Relaxed structures from a DFT study of Au on Ge's site in GeSi3 (P-4m2)

They can include metastable forms and reference structures, such as a clean host or a free molecule. Learned potentials proposed many of the starting structures, and made any amorphous part.

A periodic cell (AuGe11Si36, charge +1), relaxed in HSE06:
48
Lattice="-3.8855 -7.7711 -5.4926 3.8855 -7.7711 5.4926 -7.7711 3.8855 5.4926" pbc="T T T"
Au -3.88 -7.76 -5.45
Si -1.906 -9.722 -2.656
Si -5.864 -5.813 -2.669
Si -1.904 -5.796 -2.66
Si -1.92 -11.698 -1.366
Si -5.837 -7.764 -1.355
Si -1.923 -7.759 -1.354
Si -5.921 -3.86 -1.346
Si -1.975 -3.842 -1.338
Ge -3.87 -11.664 0.013
Ge -3.879 -7.75 0.018
Ge -7.945 -3.874 0.02
Ge -3.941 -3.871 0.042
Ge -0.006 -3.756 0.017
Si 0.006 -9.77 1.401
Si -3.861 -9.709 1.387
Si -7.806 -5.825 1.409
Si -3.893 -5.824 1.425
Si -0.008 -5.781 1.397
Si -7.801 -1.924 1.4
Si -3.875 -1.931 1.427
Si 0.006 -13.64 1.598
Si 0.006 -1.888 1.591
Si -5.838 -9.682 2.663
Si -5.851 -5.831 2.746
Si -5.849 -1.93 2.735
Si -1.931 -9.732 2.751
Si -1.933 -5.824 2.754
Si -1.972 -1.951 2.826
Si -5.945 -11.659 3.924
Si 2.064 -7.781 3.93
Si -5.811 -7.794 4.071
Si -1.849 -7.784 4.075
Si -5.837 -3.883 4.074
Si -1.94 -3.916 4.13
Si -5.856 0.018 4.078
Ge -3.833 -7.801 5.438
Ge -7.737 -7.9 5.503
Ge 0.16 -7.793 5.477
Ge -7.752 -3.885 5.512
Ge -3.906 -3.899 5.483
Ge -3.918 0.025 5.484
Si -3.883 -5.869 6.832
Si -3.896 -1.932 6.836
Si 0.041 -5.845 6.875
Si -5.807 -5.89 8.18
Si -1.943 -5.87 8.156
Si -5.817 -1.901 8.182

A periodic cell (AuGe11Si36, net moment 1 μB), relaxed in HSE06:
48
Lattice="-3.8855 -7.7711 -5.4926 3.8855 -7.7711 5.4926 -7.7711 3.8855 5.4926" pbc="T T T"
Si -1.906 -9.723 -2.683
Si -5.855 -5.817 -2.697
Si -1.911 -5.802 -2.691
Si -1.935 -11.704 -1.398
Si -5.837 -7.764 -1.371
Si -1.92 -7.762 -1.377
Si -5.856 -3.863 -1.368
Si -1.948 -3.837 -1.378
Ge -3.874 -7.753 0.002
Ge -7.844 -3.876 -0.015
Ge -3.896 -3.872 0.018
Si 0 -9.782 1.377
Si -3.87 -9.71 1.376
Si -7.789 -5.818 1.395
Si -3.893 -5.823 1.409
Si -0.015 -5.767 1.372
Si -7.786 -1.937 1.39
Si -3.876 -1.925 1.403
Si 0.022 -1.837 1.546
Si 0.004 -13.699 1.556
Si -5.82 -9.715 2.69
Si -1.935 -9.727 2.736
Si -5.847 -5.837 2.744
Si -1.941 -5.824 2.74
Si -5.838 -1.929 2.734
Si -1.957 -1.94 2.791
Si -5.867 -11.669 3.996
Si 1.979 -7.775 3.976
Si -5.832 -7.803 4.071
Si -1.913 -7.78 4.074
Si -5.836 -3.884 4.071
Si -1.946 -3.904 4.106
Si -5.836 0.024 4.074
Ge 0.071 -7.791 5.442
Ge -7.765 -7.919 5.491
Ge -3.874 -7.787 5.456
Au 3.868 -7.763 5.468
Ge -7.758 -3.885 5.503
Ge -3.9 -3.895 5.483
Ge 0.009 -3.895 5.49
Ge -3.904 0.009 5.496
Ge -7.767 0.145 5.494
Si -3.882 -5.853 6.857
Si 0.029 -5.856 6.859
Si -3.894 -1.945 6.867
Si -5.832 -5.854 8.179
Si -1.923 -5.844 8.174
Si -5.848 -1.929 8.18

A periodic cell (AuGe11Si36, charge -1), relaxed in HSE06:
48
Lattice="-3.8855 -7.7711 -5.4926 3.8855 -7.7711 5.4926 -7.7711 3.8855 5.4926" pbc="T T T"
Si -5.853 -5.819 -2.706
Si -1.933 -5.818 -2.718
Si -1.948 -11.698 -1.417
Si -5.844 -7.764 -1.368
Si -1.921 -7.765 -1.381
Si -5.803 -3.863 -1.38
Si -1.932 -3.842 -1.407
Ge -0.017 -11.809 -0.001
Ge -3.875 -7.762 0
Ge -7.753 -3.881 -0.028
Ge -3.862 -3.872 0.01
Si 0.003 -9.78 1.38
Si -3.883 -9.718 1.378
Si -7.77 -5.814 1.396
Si -3.893 -5.826 1.402
Si -0.017 -5.76 1.366
Si -7.782 -1.948 1.389
Si -3.881 -1.918 1.392
Si -0.025 -13.753 1.515
Si 0.038 -1.79 1.492
Si -5.807 -9.753 2.726
Si -1.94 -9.72 2.731
Si -1.948 -5.816 2.737
Si 1.901 -5.838 2.707
Si -5.835 -1.931 2.741
Si -9.682 -5.831 2.788
Si -5.841 -5.843 2.756
Si -1.939 -1.919 2.761
Si -5.794 -11.69 4.068
Si -5.848 -7.816 4.079
Si -1.971 -7.773 4.075
Si 1.914 -7.759 4.053
Si -5.828 -3.885 4.081
Si -1.947 -3.884 4.089
Si -5.818 0.026 4.078
Ge -0.013 -7.785 5.427
Ge -3.909 -7.776 5.481
Ge -7.761 -3.883 5.501
Ge -3.888 -3.891 5.491
Ge 0.003 -3.897 5.481
Ge -3.898 -0.005 5.519
Ge -7.761 0.145 5.482
Si 0.019 -5.861 6.853
Si -3.879 -5.839 6.889
Si -3.892 -1.957 6.903
Si -5.841 -5.814 8.206
Si -1.898 -5.823 8.194
Au -3.89 -3.874 10.893

A periodic cell (AuGe11Si36, charge -2, net moment 1 μB), relaxed in HSE06:
48
Lattice="-3.8855 -7.7711 -5.4926 3.8855 -7.7711 5.4926 -7.7711 3.8855 5.4926" pbc="T T T"
Si -1.947 -9.739 -2.726
Si -5.817 -5.819 -2.732
Si -1.944 -5.803 -2.724
Si -1.938 -11.699 -1.413
Si -5.834 -7.773 -1.399
Si -1.923 -7.77 -1.415
Si -5.809 -3.879 -1.384
Si -1.913 -3.854 -1.398
Ge -0.021 -11.755 0.023
Ge -3.869 -7.766 -0.016
Ge -0.002 -7.778 0.002
Ge -7.762 -3.877 -0.028
Ge -3.86 -3.878 0.002
Ge 0.01 -3.809 0.025
Si -0.002 -9.762 1.37
Si -3.881 -9.714 1.372
Si -7.784 -5.818 1.393
Si -3.889 -5.831 1.396
Si -0.009 -5.801 1.372
Si -7.783 -1.949 1.396
Si -3.874 -1.929 1.391
Si 0.011 -1.858 1.446
Si 0.008 -13.704 1.452
Si -5.799 -9.746 2.731
Si -1.942 -9.725 2.734
Si 1.916 -9.705 2.726
Si 1.906 -5.864 2.73
Si -5.842 -5.841 2.75
Si -1.947 -5.836 2.744
Si -5.828 -1.931 2.741
Si -1.93 -1.956 2.759
Si -5.817 -11.663 4.082
Si -5.857 -7.803 4.085
Si -1.971 -7.785 4.086
Si 1.95 -7.788 4.068
Si -5.83 -3.886 4.083
Si -1.957 -3.899 4.097
Si -5.826 0.02 4.087
Ge 0.003 -7.791 5.428
Ge -3.913 -7.775 5.49
Ge -3.894 -3.902 5.506
Ge 0.003 -3.906 5.485
Ge -3.886 -0.009 5.508
Si 0.022 -5.868 6.864
Si -3.885 -5.845 6.909
Si -3.891 -1.956 6.908
Si -1.899 -5.81 8.22
Au -3.884 -3.894 10.928

A periodic cell (AuGe11Si36, charge -3), relaxed in HSE06:
48
Lattice="-3.8855 -7.7711 -5.4926 3.8855 -7.7711 5.4926 -7.7711 3.8855 5.4926" pbc="T T T"
Si -1.979 -9.747 -2.73
Si -5.793 -5.786 -2.746
Si -1.976 -5.753 -2.719
Si -1.926 -11.691 -1.398
Si -5.821 -7.762 -1.431
Si -1.928 -7.748 -1.448
Si -5.824 -3.872 -1.367
Si -1.886 -3.835 -1.377
Ge -7.759 -7.765 0.005
Ge -3.863 -7.745 -0.026
Ge -0.01 -7.739 -0.009
Ge -7.78 -3.852 -0.011
Ge -3.854 -3.857 -0.001
Ge -0.036 -11.658 0.069
Ge 0.016 -3.827 0.073
Si 0.016 -13.61 1.408
Si -3.887 -9.687 1.377
Si -0.013 -9.69 1.371
Si -7.797 -5.806 1.404
Si -3.887 -5.811 1.397
Si -0.004 -5.799 1.381
Si -7.804 -1.927 1.419
Si -3.861 -1.914 1.398
Si 0.014 -1.863 1.396
Si -1.948 -9.71 2.748
Si 1.901 -9.682 2.743
Si -1.901 -1.968 2.748
Si -5.824 -1.919 2.739
Si -5.801 -9.744 2.755
Si 1.907 -5.874 2.755
Si -5.843 -5.837 2.753
Si -1.947 -5.834 2.756
Si -5.853 -11.651 4.114
Si -5.885 -7.789 4.105
Si -1.975 -7.779 4.108
Si 2.01 -7.788 4.095
Si -5.825 -3.875 4.085
Si -1.967 -3.893 4.109
Si -5.836 0.026 4.098
Ge 0.031 -7.779 5.421
Au -7.759 -11.613 5.497
Ge -3.928 -7.756 5.502
Ge -3.899 -3.893 5.53
Ge 0.003 -3.891 5.497
Si 0.028 -5.861 6.87
Si -3.889 -5.835 6.936
Si -3.892 -1.933 6.922
Si -1.89 -5.79 8.241

A periodic cell (AuGe11Si36, charge -1), relaxed in HSE06:
48
Lattice="-3.8855 -7.7711 -5.4926 3.8855 -7.7711 5.4926 -7.7711 3.8855 5.4926" pbc="T T T"
Au -3.887 -7.769 -5.48
Si -1.938 -9.742 -2.7
Si -5.827 -5.805 -2.715
Si -1.936 -5.782 -2.698
Si -1.921 -11.699 -1.39
Si -5.829 -7.765 -1.399
Si -1.922 -7.762 -1.41
Si -5.871 -3.87 -1.368
Si -1.929 -3.842 -1.369
Ge 0.005 -11.74 0.029
Ge -3.869 -7.754 -0.011
Ge 0.003 -7.771 0.003
Ge -7.862 -3.87 -0.013
Ge -3.896 -3.871 0.009
Ge 0.007 -3.804 0.036
Si -0.004 -9.751 1.372
Si -3.869 -9.704 1.372
Si -7.801 -5.818 1.393
Si -3.888 -5.822 1.401
Si -0.009 -5.8 1.375
Si -7.798 -1.936 1.399
Si -3.867 -1.929 1.4
Si 0.015 -13.647 1.495
Si 0.009 -1.891 1.493
Si -5.816 -9.711 2.698
Si -1.937 -9.723 2.742
Si -5.847 -5.836 2.737
Si -1.939 -5.834 2.747
Si -5.834 -1.925 2.729
Si -1.942 -1.961 2.783
Si -5.897 -11.656 4.004
Si 2.026 -7.785 3.994
Si -5.842 -7.791 4.076
Si -1.912 -7.783 4.086
Si -5.837 -3.882 4.067
Si -1.957 -3.906 4.11
Si -5.843 0.022 4.078
Ge 0.092 -7.789 5.441
Ge -3.879 -7.784 5.465
Ge -3.908 -3.9 5.495
Ge 0.008 -3.898 5.491
Ge -3.896 0.009 5.485
Si -3.889 -5.854 6.873
Si 0.035 -5.857 6.865
Si -3.893 -1.939 6.871
Si -5.842 -5.846 8.196
Si -1.922 -5.833 8.187
Si -5.843 -1.944 8.201

A periodic cell (AuGe11Si36, charge +1, net moment 2 μB), relaxed in HSE06:
48
Lattice="-3.8855 -7.7711 -5.4926 3.8855 -7.7711 5.4926 -7.7711 3.8855 5.4926" pbc="T T T"
Si -5.856 -5.833 -2.727
Si -1.957 -11.678 -1.4
Si -5.828 -7.773 -1.388
Si -1.943 -7.772 -1.389
Si -5.821 -3.871 -1.395
Si -1.956 -3.867 -1.403
Ge -3.884 -7.761 0.004
Ge -7.766 -3.886 0.007
Ge -3.885 -3.884 0.006
Si -3.878 -9.711 1.391
Si 0.001 -9.738 1.405
Si -7.769 -5.833 1.398
Si -3.888 -5.827 1.401
Si -0.005 -5.803 1.397
Si -7.769 -1.935 1.393
Si -3.888 -1.942 1.397
Si -0.011 -13.614 1.485
Si 0.003 -1.935 1.478
Si -5.827 -9.706 2.723
Si -1.94 -9.717 2.741
Si -5.832 -5.831 2.744
Si -1.944 -5.821 2.737
Si -5.832 -1.946 2.739
Si -9.693 -5.826 2.763
Si -9.694 -1.948 2.755
Si -1.962 -1.938 2.76
Si -5.783 -11.658 4.05
Si -5.82 -7.781 4.078
Si -1.945 -7.769 4.076
Si 1.904 -7.766 4.052
Si -5.825 -3.889 4.081
Si -1.944 -3.897 4.095
Si -5.814 0.002 4.073
Ge -7.765 0.062 5.449
Ge -7.77 -7.835 5.461
Ge -3.883 -7.777 5.479
Ge -0.005 -7.78 5.485
Ge -7.763 -3.885 5.482
Ge -3.889 -3.887 5.487
Ge -0.005 -3.882 5.494
Ge -3.889 0.002 5.495
Si -3.881 -5.835 6.874
Si 0.001 -5.83 6.878
Si -3.884 -1.948 6.88
Si -5.816 -5.845 8.212
Si -1.943 -5.838 8.214
Si -5.827 -1.924 8.209
Au -3.881 -3.884 10.959

A periodic cell (AuGe11Si36, charge +1), relaxed in DD-RSH-CAM:
48
Lattice="-3.8855 -7.7711 -5.4926 3.8855 -7.7711 5.4926 -7.7711 3.8855 5.4926" pbc="T T T"
Au -3.879 -7.76 -5.45
Si -1.908 -9.723 -2.656
Si -5.864 -5.811 -2.669
Si -1.906 -5.794 -2.66
Si -1.918 -11.697 -1.369
Si -5.837 -7.764 -1.361
Si -1.92 -7.759 -1.36
Si -5.924 -3.859 -1.349
Si -1.977 -3.841 -1.34
Ge -3.869 -11.665 0.014
Ge -3.878 -7.749 0.016
Ge -7.949 -3.873 0.021
Ge -3.943 -3.871 0.043
Ge -0.006 -3.756 0.019
Si 0.006 -9.771 1.405
Si -3.861 -9.708 1.391
Si -7.807 -5.824 1.414
Si -3.893 -5.824 1.431
Si -0.008 -5.781 1.403
Si -7.803 -1.923 1.406
Si -3.875 -1.93 1.432
Si 0.005 -13.638 1.602
Si 0.005 -1.89 1.595
Si -5.838 -9.683 2.662
Si -5.852 -5.831 2.745
Si -5.85 -1.93 2.735
Si -1.931 -9.733 2.75
Si -1.933 -5.824 2.755
Si -1.972 -1.953 2.825
Si -5.944 -11.659 3.918
Si 2.065 -7.782 3.923
Si -5.811 -7.794 4.065
Si -1.846 -7.785 4.069
Si -5.837 -3.882 4.068
Si -1.94 -3.917 4.126
Si -5.858 0.018 4.073
Ge -3.831 -7.802 5.436
Ge -7.734 -7.901 5.505
Ge 0.165 -7.794 5.474
Ge -7.75 -3.885 5.513
Ge -3.907 -3.9 5.484
Ge -3.919 0.025 5.483
Si -3.883 -5.872 6.837
Si -3.897 -1.932 6.841
Si 0.042 -5.847 6.88
Si -5.806 -5.891 8.18
Si -1.943 -5.87 8.155
Si -5.817 -1.9 8.183

A periodic cell (AuGe11Si36, net moment 1 μB), relaxed in DD-RSH-CAM:
48
Lattice="-3.8855 -7.7711 -5.4926 3.8855 -7.7711 5.4926 -7.7711 3.8855 5.4926" pbc="T T T"
Si -1.908 -9.724 -2.683
Si -5.855 -5.815 -2.696
Si -1.912 -5.8 -2.69
Si -1.935 -11.705 -1.403
Si -5.837 -7.764 -1.376
Si -1.917 -7.761 -1.383
Si -5.859 -3.861 -1.37
Si -1.949 -3.835 -1.382
Ge -3.872 -7.752 0
Ge -7.848 -3.875 -0.014
Ge -3.897 -3.872 0.018
Si 0 -9.783 1.381
Si -3.87 -9.709 1.38
Si -7.79 -5.818 1.4
Si -3.893 -5.823 1.414
Si -0.016 -5.766 1.376
Si -7.788 -1.935 1.395
Si -3.875 -1.925 1.408
Si 0.003 -13.693 1.562
Si 0.02 -1.843 1.551
Si -5.82 -9.715 2.689
Si -1.935 -9.727 2.735
Si -5.848 -5.837 2.744
Si -1.941 -5.824 2.74
Si -5.838 -1.929 2.732
Si -1.957 -1.942 2.792
Si -5.869 -11.668 3.99
Si 1.984 -7.776 3.97
Si -5.833 -7.803 4.065
Si -1.91 -7.78 4.069
Si -5.835 -3.883 4.066
Si -1.946 -3.906 4.102
Si -5.836 0.024 4.068
Ge 0.076 -7.792 5.44
Ge -7.765 -7.919 5.491
Ge -3.873 -7.788 5.453
Au 3.871 -7.763 5.475
Ge -7.756 -3.885 5.504
Ge -3.901 -3.896 5.484
Ge 0.01 -3.895 5.491
Ge -3.905 0.009 5.496
Ge -7.767 0.144 5.493
Si -3.882 -5.856 6.862
Si 0.03 -5.857 6.863
Si -3.894 -1.945 6.873
Si -5.831 -5.854 8.178
Si -1.922 -5.843 8.173
Si -5.849 -1.931 8.181

A periodic cell (AuGe11Si36, charge -2, net moment 1 μB), relaxed in DD-RSH-CAM:
48
Lattice="-3.8855 -7.7711 -5.4926 3.8855 -7.7711 5.4926 -7.7711 3.8855 5.4926" pbc="T T T"
Si -1.948 -9.741 -2.724
Si -5.818 -5.817 -2.732
Si -1.944 -5.798 -2.722
Si -1.94 -11.702 -1.419
Si -5.833 -7.773 -1.405
Si -1.921 -7.769 -1.423
Si -5.81 -3.877 -1.387
Si -1.911 -3.85 -1.402
Ge -0.024 -11.757 0.024
Ge -7.771 -7.78 0.015
Ge -3.866 -7.765 -0.018
Ge 0 -7.778 0
Ge -7.763 -3.876 -0.027
Ge -3.859 -3.878 0.002
Ge 0.012 -3.809 0.026
Si -0.004 -9.764 1.372
Si -3.881 -9.712 1.375
Si -7.785 -5.818 1.399
Si -3.89 -5.831 1.4
Si -0.01 -5.802 1.375
Si -7.785 -1.948 1.402
Si -3.874 -1.929 1.396
Si 0.008 -13.701 1.462
Si 0.011 -1.862 1.454
Si -5.798 -9.745 2.731
Si -1.942 -9.724 2.734
Si 1.914 -9.705 2.723
Si 1.904 -5.866 2.729
Si -5.843 -5.841 2.749
Si -1.948 -5.837 2.743
Si -5.828 -1.93 2.74
Si -1.931 -1.958 2.76
Si -5.817 -11.662 4.076
Si -5.86 -7.803 4.08
Si -1.971 -7.786 4.082
Si 1.955 -7.79 4.061
Si -5.828 -3.885 4.077
Si -1.959 -3.901 4.093
Si -5.825 0.021 4.081
Ge 0.008 -7.793 5.424
Ge -3.914 -7.775 5.489
Ge -3.894 -3.903 5.508
Ge 0.002 -3.906 5.486
Si 0.022 -5.87 6.867
Si -3.885 -5.847 6.914
Si -3.892 -1.955 6.914
Si -1.897 -5.808 8.219
Au -3.883 -3.894 10.932

A periodic cell (AuGe11Si36, charge -3), relaxed in DD-RSH-CAM:
48
Lattice="-3.8855 -7.7711 -5.4926 3.8855 -7.7711 5.4926 -7.7711 3.8855 5.4926" pbc="T T T"
Si -1.979 -9.749 -2.727
Si -5.795 -5.788 -2.745
Si -1.975 -5.752 -2.715
Si -1.926 -7.748 -1.454
Si -1.929 -11.695 -1.403
Si -5.82 -7.765 -1.436
Si -5.825 -3.874 -1.371
Si -1.885 -3.834 -1.378
Ge -7.759 -7.763 0.006
Ge -3.861 -7.743 -0.026
Ge -0.008 -7.734 -0.012
Ge -7.78 -3.851 -0.008
Ge -3.854 -3.856 0.001
Ge -0.041 -11.656 0.069
Ge 0.017 -3.82 0.077
Si 0.017 -13.602 1.419
Si -3.888 -9.685 1.382
Si -0.016 -9.687 1.372
Si -7.798 -5.806 1.409
Si -3.887 -5.81 1.402
Si -0.006 -5.795 1.385
Si -7.806 -1.923 1.425
Si -3.861 -1.912 1.402
Si 0.015 -1.857 1.405
Si -1.949 -9.713 2.748
Si 1.899 -9.687 2.74
Si -1.901 -1.97 2.748
Si -5.824 -1.92 2.738
Si -5.802 -9.746 2.755
Si 1.906 -5.877 2.754
Si -5.843 -5.841 2.754
Si -1.947 -5.837 2.756
Si -5.847 -11.654 4.105
Si -5.888 -7.791 4.101
Si -1.975 -7.782 4.103
Si 2.012 -7.793 4.085
Si -5.822 -3.876 4.077
Si -1.97 -3.897 4.103
Si -5.837 0.023 4.093
Ge 0.035 -7.779 5.417
Au -7.756 -11.604 5.495
Ge -3.929 -7.755 5.501
Ge -3.899 -3.893 5.532
Ge 0 -3.89 5.497
Si 0.029 -5.862 6.873
Si -3.889 -5.836 6.941
Si -3.892 -1.932 6.927
Si -1.889 -5.794 8.24

A periodic cell (AuGe11Si36, charge -1, net moment 2 μB), relaxed in DD-RSH-CAM:
48
Lattice="-3.8855 -7.7711 -5.4926 3.8855 -7.7711 5.4926 -7.7711 3.8855 5.4926" pbc="T T T"
Au -3.884 -7.768 -5.48
Si -1.94 -9.743 -2.699
Si -5.827 -5.804 -2.714
Si -1.937 -5.779 -2.696
Si -1.921 -11.699 -1.394
Si -5.829 -7.765 -1.405
Si -1.92 -7.761 -1.417
Si -5.874 -3.869 -1.37
Si -1.93 -3.841 -1.372
Ge 0.005 -11.741 0.03
Ge -3.867 -7.752 -0.014
Ge -7.865 -3.869 -0.011
Ge -3.897 -3.871 0.01
Ge 0.007 -3.803 0.037
Si -0.005 -9.751 1.376
Si -3.869 -9.703 1.376
Si -7.803 -5.818 1.399
Si -3.889 -5.823 1.407
Si -0.009 -5.8 1.379
Si -7.8 -1.935 1.405
Si -3.867 -1.928 1.405
Si 0.014 -13.645 1.502
Si 0.008 -1.894 1.499
Si -5.815 -9.711 2.696
Si -1.937 -9.724 2.742
Si -5.848 -5.836 2.737
Si -1.939 -5.834 2.747
Si -5.835 -1.924 2.728
Si -1.942 -1.963 2.784
Si -5.895 -11.656 3.996
Si 2.028 -7.787 3.987
Si -5.843 -7.791 4.071
Si -1.909 -7.784 4.081
Si -5.836 -3.881 4.061
Si -1.958 -3.908 4.106
Si -5.844 0.022 4.072
Ge 0.097 -7.79 5.439
Ge -3.878 -7.785 5.463
Ge -7.766 -3.885 5.494
Ge -3.909 -3.901 5.496
Ge 0.008 -3.898 5.492
Ge -3.896 0.009 5.484
Si -3.89 -5.857 6.878
Si 0.036 -5.859 6.869
Si -3.893 -1.938 6.875
Si -5.842 -5.848 8.195
Si -1.92 -5.832 8.185
Si -5.844 -1.945 8.201

A periodic cell (AuGe11Si36, charge -1), relaxed in DD-RSH-CAM:
48
Lattice="-3.8855 -7.7711 -5.4926 3.8855 -7.7711 5.4926 -7.7711 3.8855 5.4926" pbc="T T T"
Si -3.929 -5.978 -3.961
Si -1.908 -9.725 -2.695
Si -5.862 -5.808 -2.694
Si -1.945 -5.81 -2.711
Si -1.941 -11.701 -1.416
Si -5.842 -7.759 -1.367
Si -1.914 -7.765 -1.387
Si -5.817 -3.854 -1.369
Si -1.921 -3.832 -1.405
Ge -0.017 -11.818 0.012
Ge -3.869 -7.764 0.001
Ge -7.776 -3.877 -0.03
Ge -3.86 -3.878 0.004
Si 0.001 -9.777 1.385
Si -3.886 -9.723 1.385
Si -7.777 -5.811 1.398
Si -3.888 -5.826 1.407
Si -0.016 -5.754 1.366
Si -7.795 -1.947 1.394
Si -3.871 -1.922 1.386
Si 0.057 -1.798 1.499
Si -5.811 -9.762 2.733
Si -1.942 -9.716 2.736
Si -5.842 -5.856 2.749
Si -1.943 -5.817 2.741
Si 1.894 -5.834 2.706
Si -5.833 -1.93 2.728
Si -1.928 -1.91 2.757
Si 1.928 -7.747 4.044
Si -5.807 -11.712 4.054
Si -5.854 -7.823 4.08
Si -1.965 -7.771 4.079
Si -5.836 -3.889 4.059
Si -1.952 -3.878 4.081
Si -5.81 0.024 4.066
Ge 0.005 -7.788 5.417
Ge -3.912 -7.774 5.481
Ge -7.755 -3.878 5.501
Ge -3.899 -3.889 5.481
Ge 0.003 -3.897 5.475
Ge -3.897 -0.01 5.525
Ge -7.747 0.148 5.483
Si 0.025 -5.864 6.848
Si -3.883 -5.835 6.891
Si -3.895 -1.964 6.912
Si -5.841 -5.808 8.208
Si -1.893 -5.831 8.178
Au -3.889 -3.874 10.91

A periodic cell (AuGe11Si36, charge +1, net moment 2 μB), relaxed in DD-RSH-CAM:
48
Lattice="-3.8855 -7.7711 -5.4926 3.8855 -7.7711 5.4926 -7.7711 3.8855 5.4926" pbc="T T T"
Si -5.855 -5.832 -2.727
Si -1.956 -11.679 -1.405
Si -5.829 -7.773 -1.393
Si -1.942 -7.772 -1.395
Si -5.823 -3.87 -1.398
Si -1.956 -3.866 -1.408
Ge -3.883 -7.761 0.002
Ge -7.769 -3.886 0.007
Ge -3.884 -3.884 0.006
Si -3.878 -9.709 1.396
Si 0.001 -9.739 1.409
Si -7.771 -5.833 1.404
Si -3.889 -5.827 1.406
Si -0.005 -5.802 1.401
Si -7.77 -1.934 1.399
Si -3.888 -1.941 1.402
Si -0.011 -13.611 1.491
Si 0.003 -1.939 1.483
Si -5.827 -9.707 2.724
Si -1.941 -9.718 2.741
Si -5.832 -5.831 2.743
Si -1.943 -5.821 2.737
Si -5.831 -1.946 2.738
Si -9.695 -5.827 2.763
Si -9.695 -1.947 2.756
Si -1.962 -1.939 2.759
Si -5.787 -11.658 4.045
Si 1.909 -7.767 4.045
Si -5.821 -7.781 4.073
Si -1.943 -7.769 4.071
Si -5.825 -3.888 4.075
Si -1.944 -3.898 4.09
Si -5.814 0.002 4.067
Ge -7.765 0.061 5.449
Ge -7.77 -7.834 5.462
Ge -3.883 -7.777 5.479
Ge 0 -7.781 5.483
Ge -7.762 -3.885 5.482
Ge -3.889 -3.887 5.487
Ge -0.005 -3.882 5.494
Ge -3.889 0.001 5.495
Si -3.88 -5.835 6.88
Si 0.001 -5.83 6.883
Si -3.885 -1.948 6.886
Si -5.816 -5.844 8.211
Si -1.943 -5.837 8.214
Si -5.828 -1.925 8.209
Au -3.881 -3.884 10.965
